pristine molybdenum (110) substrate, N atom (bonded to 4 Mo of the surface) of reacted NF3 (split into N (on Mo) and 3 × F (on Mo)), coverage 0.89 × 10¹⁴ cm⁻² by r²SCAN+rVV10 (remark: other products may be lower) → length of the shortest bond from nitrogen to surface molybdenum 1.94 angstrom, d$_{max}$(N–Mo_surf) 2.40 angstrom, perpendicular height above the outermost heavy atom of the adsorbate-free substrate 1.1 angstrom
Ti-site-substituted SrTiO$_3$ in the perovskite structure (1 Zr per 4 f.u.), (110) film, -2% epitaxial strain, P1 structure by PBEsol (remark: not checked against measurements; for one orientation of the dopants) → min. optical phonon freq. at Γ (20 atoms/cell, no NAC) 51 cm^-1, frequency of the hardest optical Γ mode in the 20-atom cell with no LO-TO correction 850 cm^-1
clean (0001)-oriented α-Al$_2$O$_3$ surface, C atom (bonded to 3 H and Si; one of 3 alike) of intact adsorbed SiHMe3, coverage 0.73 × 10¹⁴ cm⁻² by r²SCAN ΔSCF on r²SCAN+rVV10 geometries (remark: its lab check passed, but had no case like this; at best metastable, as a reacted form is lower) → C 1s binding energy (referenced to the vacuum level of the adsorbate-free surface, calibrated to one measured line) 289.61 eV
tin at the coincidence-lattice interface between the (001) faces of Mo and TiN, Γ = 1/0.79 atoms/nm², 8:9 interface supercell, twisted by 45°, TiN lattice strained -0.7% and -0.7% by RPBE (remark: the same calculation in r2SCAN missed its lab check; an idealized interface, with no sites tried inside the TiN) → Rice-Wang change in work of separation per solute atom, solute on the Mo fracture surface (negative if embrittling) -1.63 eV